Computed values

DD-PBE0 gives H_i in a-In-Ga-Sn-O (In:Ga:Sn = 4:1:1) (remark: a learned potential made the glass; the activation energy is too high, to judge by measurements on In-Ga-Zn oxides) an inter-sample standard deviation of the long-range activation barrier for migration from the deepest site, charge state +1 of 0.13 eV.